Computed values

compound; space group; system; functional; remark; result; experiment
HfTaO4; #113; -; PBEsol+SOC; -; mean density of states in a window of roughly ±0.4 eV centred on E_F 0.487 states/eV per atom; -
Rb2K2CdBi2; #166; -; SCAN; -; theoretical electronic band gap 0.52 eV; -
WPt3Se8; #12; -; OFR2; doubtful: it includes the strain energy of another functional's geometry; formation energy per atom -0.32 eV atom⁻¹; -
MgCd4Zn2Te7; Imm2; +1% uniaxial strain along [100]; PET-MAD-S 1.6 (machine-learned potential); -; mean atomic volume 33.1 Å^3/atom; -
Ba2IrScO6; Fm-3m; -; BLYP; -; "mean density of states in a window of roughly ±0.2 eV centred on E_F 0.428 states/eV per atom; degree of spin polarisation around E_F -27.17 %; max. atomic spin moment m_s 0.961 μB"; -
Sc2C; #164; -; LDA; -; formation energy per atom -0.47 eV atom⁻¹; -
Sr3Mg2Bi4; #12; -; LDA; doubtful: it includes the strain energy of another functional's geometry; formation energy per atom -0.78 eV atom⁻¹; -
CS14; #166; +3% biaxial strain in the (0001) plane, other dimensions held; M06-2X; -; theoretical minimum direct band gap 6.118 eV; -
URu2Si2; #139; -; OFR2; not the ground state; "mean density of states in a window of roughly ±0.2 eV centred on E_F 0.686 states/eV per atom; degree of spin polarisation around E_F 29.84 %; max. atomic spin moment m_s 2.057 μB"; ordered moment 0.03 μB (for U, approximate saturation moment)
Rn; #225; started as fcc; PET-MAD-S 1.6+D3(BJ) (machine-learned potential); -; bulk elastic modulus 3 GPa; -
Rb2Si3Te5; C2/m; -; PBEsol; -; formation energy per atom -0.28 eV atom⁻¹; -
Co5Pb; #65; -; MS2; -; net magnetic moment μ 1.36 μB per atom; -